First-principles data

monoclinic Ba$_2$V$_3$O$_9$ (space group P2$_1$, monoclinic) by r2SCAN+U => theoretical min. direct gap 1.71 eV, theoretical E$_g$^SOC 1.69 eV
Ag2SnTe3 (space group Cc) by hybrid DFT (HSE06) => theoretical min. direct gap 0.30 eV